Simulation summary

silanol-terminated SiO2 (α-cristobalite, (101) face) with 4.9 single ≡Si–OH sites per nm², surface O atom (bonded to H and Si, and to Hf of the adsorbate; level with the adsorbate-free surface's top heavy atom) beside the adsorbed product of the step O-Hf(OMe)3* → O-HfH(OMe)2* + H2C=O (earlier: Hf(OMe)4 monomer binds at O-H and loses OMe as MeOH), coverage 0.61 per nm² by HSE06 ΔSCF on r2SCAN+rVV10 geometries (remark: its lab check passed, but had no case like this; the product may have lower forms) => oxygen 1s ionisation energy referred to the adsorbate-free surface's vacuum level after calibration against a single measured line 539.66 eV, binding energy offset of the oxygen 1s photoemission peak from the substrate's own peak 1.71 eV
amorphous Al2O3 bearing 7.2 OH groups per square nanometer, surface O atom (bonded to H and 2 Al; donating an H bond to O; 2.5 Å below the adsorbate-free surface's top heavy atom) beside intact adsorbed SiCl2, coverage 0.90 per nm² by HSE06 ΔSCF on r2SCAN+rVV10 geometries (remark: its lab check passed, but had no case like this; one small patch, and a learned potential made the glass; the surface is metastable, as it has a lower form; at best metastable, as a reacted form is lower; a bond of the surface opens) => oxygen 1s ionisation energy referred to the adsorbate-free surface's vacuum level after calibration against a single measured line 538.06 eV, binding energy offset of the oxygen 1s photoemission peak from the substrate's own peak 2.07 eV
HfO2(-111) (monoclinic, clean surface), O atom (bonded to C; 5.3 Å above the adsorbate-free surface's top heavy atom) of intact adsorbed Mo(CO)6, coverage 0.76 per nm² by PBEsol ΔSCF on r2SCAN+rVV10 geometries (remark: its lab check passed, but had no case like this) => oxygen 1s ionisation energy referred to the adsorbate-free surface's vacuum level after calibration against a single measured line 537.88 eV, binding energy offset of the oxygen 1s photoemission peak from the substrate's own peak 2.23 eV